DFT results

SbAs3Se6 (space group Pmc21) by r2SCAN+rVV10 (remark: doubtful: it includes the strain energy of another functional's geometry) -> mixing energy relative to Sb2Se3 and As2Se3 in the Pnma structure 9.521 meV per atom